tetragonal ordered Cs0.5K0.25Rb0.25CaSb (#107)
functional: PBEsol
transverse wave speed c_T in a polycrystalline solid: 1.587 km s⁻¹
elastic-constant Debye temperature T_D: 153.7 K

cubic ordered PtSi0.5Ge1.5 (#224)
functional: SevenNet-l3i5 (machine-learned potential)
transverse wave speed c_T in a polycrystalline solid: 0.922 km s⁻¹
elastic-constant Debye temperature T_D: 120.5 K

orthorhombic ordered Hf1.5Ti0.5Zr2N (#69)
functional: PET-MAD-S 1.6 (machine-learned potential)
transverse wave speed c_T in a polycrystalline solid: 2.569 km s⁻¹
elastic-constant Debye temperature T_D: 326.7 K

orthorhombic ordered LaTa1.5Nb0.5Ir2 (#21)
functional: MACE-MPA-0 (machine-learned potential)
transverse wave speed c_T in a polycrystalline solid: 1.816 km s⁻¹
elastic-constant Debye temperature T_D: 218.6 K